Simulation summary

formula; system; theory; remark; result
alpha-quartz silica; substitutional N impurity at the O site complexed with a substitutional Ga impurity at the Si site, charge 0, spin 1, about C1 symmetry, nucleus: Si with 3 O at 1.59 Å and 1 N at 1.77 Å, 1.77 Å from the atom with the most spin; HSE06 hybrid DFT; the isotropic part lacks core polarization; "isotropic ²⁹Si hyperfine coupling a 26.6 MHz; axial ²⁹Si hyperfine coupling b (A∥ = a + 2b) -0.82 MHz"
amorphous InGaZnO4 surface at a coverage of 6.9 OH per nm²; C atom (bonded to H and 2 O) of intact adsorbed HCOOH, coverage 0.86 × 10¹⁴ cm⁻²; PBEsol ΔSCF on r2SCAN+rVV10 geometries; "not checked against measurements; one small patch, and a learned potential made the glass; the surface is metastable, as it has a lower form; less sure, as electrons probably drifted into a level that the hole pulls down"; core-level C 1s binding-energy shift (relative to C bonded to H and 2 O in gaseous HCOOH) -1.90 eV